First-principles data

Formula	Symmetry	Case	Functional	Remark	Result	lab value
InAg4Ge	P-6m2, No. 187	-	PET-MAD-S 1.6 (machine-learned potential)	-	formation energy 0.11 eV/atom	-
Si4GeSn3	Cm, No. 8	-1% uniaxial deformation along [100]	r2SCAN meta-GGA	-	largest Si–ligand distance in the first coordination shell 2.598 Å; ⟨ε⊥⟩ 0.220 %	-
GeSc2Se2Te2	I-4m2, No. 119	-2% (001) biaxial strain	GLLB-SC	-	calculated direct band gap 1.153 eV	-
Ge2ZnH6	I4/mmm, No. 139	-	WC	doubtful: it includes the strain energy of another functional's geometry	formation energy 0.44 eV/atom	-
Sn4GeSi7	Cm, No. 8	-	PET-OMat-S (machine-learned potential)	-	bulk modulus B0 58 GPa	-
TaLiO3	P4/mbm, No. 127	-	DFT (PBEsol)	-	formation energy -2.70 eV/atom	TaLiO3 (hexagonal, R3c): formation enthalpy = -1419.2 kJ/mol, or -2.9418 eV/atom (298 K)
MoMnP2	P-3m1	on the lattice of CrMnP2	revPBE	-	magnetic moment 0.32 μB per atom	-
Hf2SrBaO6	P4/mmm, No. 123	+3.6% shear deformation between [110] and [001]	HSE06@PBE	-	calculated energy band gap 5.25 eV	-
zinc-blende SiGe	F-43m	-	MACE-MPA-0 (machine-learned potential)	-	G_VRH 42.90 GPa; aggregate Young's modulus Y (VRH) 108.1 GPa; relative energy vs. the P-6m2 polymorph 15.15 meV per atom; polycrystalline Poisson's ratio ν (Hill average) 0.260; estimated Vickers hardness (empirical correlation) 6.478 GPa; vL (polycrystal) 5.862 km s⁻¹	-
BaGa2ZrO6	P4/mmm	on the lattice of BaAl2ZrO6	r2SCAN meta-GGA	-	effective mass of electrons 0.63 mₑ	-
Si3Ge5	Pmm2, No. 25	-1.5% (100) biaxial strain	r2SCAN meta-GGA	-	cell length a 3.974 Å; lattice parameter b 7.774 Å; unit cell dimension c 5.483 Å; crystal density 4.386 g/cm3; average nearest-neighbour interatomic distance 2.375 Å; smallest first-neighbour distance of germanium 2.386 Å	-
Zn2SnSiO6	R3	+2.4% biaxial strain in the (0001) plane	rigid-ion Morse (force field)	-	volume 10.5 Å3/atom	-